formula  space group  case  theory  surface energy [J/m2]
Y-Rh-Pb compound YRhPb  P-62m, #189  (10-11) facet  PBE  1.04